First-principles data

elemental silicon (C2/m) / r²SCAN / compression modulus 83 GPa [experiment: Si (Fd-3m): bulk modulus = 99 GPa (experimental reference value)]
Mn5Ga2Si (I4/mmm) / r²SCAN / E_form of the lowest-energy stoichiometric antisite pair 0.19 eV
Th10Bi7 (P-31m) / r2SCAN+rVV10 / formation energy -0.66 eV atom⁻¹
Fr2Li11Bi3Te2 (R3m) / r2SCAN+D4 / formation energy -0.75 eV atom⁻¹
Dy2Pd2O7 pyrochlore / r²SCAN / shear modulus G 103 GPa / tensile modulus 264 GPa
BaThS4 (P21) / HSE / computed direct band gap 2.38 eV / computed band gap in the presence of spin-orbit coupling 1.73 eV
RuP2O6 (C2/c) / HSE / computed direct band gap 3.65 eV / computed band gap in the presence of spin-orbit coupling 3.59 eV
NbTeSeI2 (P1) / r2SCAN+D4 / computed energy band gap 0.95 eV
Li2Rh3Sn (P-3m1) / r2SCAN+rVV10 / V/N 13.8 Å³/atom
Zr2As (P4/nmm) / r2SCAN+rVV10 / crystallographic density D_x 6.65 g/cm^3 / cohesion energy 5.79 eV atom⁻¹ / DOS(E_F) 0.853 per eV per atom
AgAlGeS4 (Pc) / HSE / computed energy band gap 3.29 eV
LiZn2BO4 (I-42m) / r²SCAN / crystallographic density D_x 4.64 g/cm^3 / decomposition energy (negative if stable) 32 meV atom⁻¹ / cohesion energy 4.83 eV atom⁻¹
Hf3Os2Bi2 (I4/mmm) / r²SCAN / formation energy -0.50 eV atom⁻¹
SrY2Te4 (I-42d) / HSE / computed direct band gap 1.90 eV
Zr3Nb2Ga3B (P63/mcm), (10-10) slab / r²SCAN / specific surface energy 1.85 J/m^2
BaBeGeO4 (P21/c), (001) slab / r²SCAN / specific surface energy 0.88 J/m^2
GdWO4Cl (C2/m) / r²SCAN / V/N 17.9 Å³/atom
CsPrS2 (P63/mmc) / HSEsol / crystallographic density D_x 4.56 g/cm^3 / decomposition energy (negative if stable) -133 meV atom⁻¹
LaCoSi (P4/nmm), (001) slab / GGA-PBEsol / specific surface energy 0.45 J/m^2
MgAl4O7 (C2/c), carriers: electrons / HSE06 with spin-orbit coupling where it matters, over all directions / CBM effective mass 0.42 m_e
Ca6MgCu22 (Fm-3m) / r²SCAN / V/N 15.8 Å³/atom
Bi2OS2 (Pnma) / r2SCAN+D4 / formation energy -0.68 eV atom⁻¹
chalcopyrite LiInTe2 (I-42d), Te vacancy / the study of a defect (r2SCAN+rVV10, against HSE06's band edges) / defect formation energy at mid-gap under the most favorable growth conditions 1.44 eV
Ag2HgGeSe2S2 (C2) / r2SCAN+rVV10 / formation energy -0.25 eV atom⁻¹
Mg2Ti3O8 (P4332), (100) slab / r²SCAN / specific surface energy 1.09 J/m^2
rock-salt scandium mononitride / r2SCAN+rVV10 / magnetization M 0.00 Bohr magnetons per atom
BaCo10As6 (Pnma), (100) slab / RPBE / RPBE-calculated hydrogen adsorption energy ΔE_H* -0.47 eV / RPBE-calculated oxygen adsorption energy ΔE_O* 0.24 eV / RPBE adsorption energy of H relative to that of O -0.71 eV
hcp Rh (P63/mmc) / r²SCAN / crystallographic density D_x 12.42 g/cm^3 / decomposition energy (negative if stable) 46 meV atom⁻¹ / cohesion energy 5.39 eV atom⁻¹ / DOS(E_F) 1.57 per eV per atom [experiment: Rh (Fm-3m): cohesive energy = 133.1 kcal/mol, or 5.772 eV per atom (heat of atomization); Rh (cubic, Fm-3m): density = 12.5 g/cm³]
HfFeCo (Imma) / r²SCAN / crystallographic density D_x 11.54 g/cm^3 / decomposition energy (negative if stable) 49 meV atom⁻¹ / cohesion energy 5.52 eV atom⁻¹ / DOS(E_F) 0.62 per eV per atom
BiCuBr4 (P4122) / r²SCAN / magnetization M 0.00 Bohr magnetons per atom
Cu2CdSiS4 (I-4) / r2SCAN+rVV10 / crystallographic density D_x 4.34 g/cm^3 / decomposition energy (negative if stable) 22 meV atom⁻¹ / cohesion energy 3.95 eV atom⁻¹ [experiment: Cu2CdSiS4 (low-temperature, orthorhombic, Pmn21): density = 4.2621 g/cm³ (X-ray density)]
calcium magnesium dioxide (Pmmn) / HSE / computed direct band gap 5.95 eV